{"formula": "UNI", "sg": "P4/nmm", "case": "sheet, 2 layers", "xc": "r2SCAN+D3(BJ)", "net spin moment [Bohr magnetons per atom]": 0.67}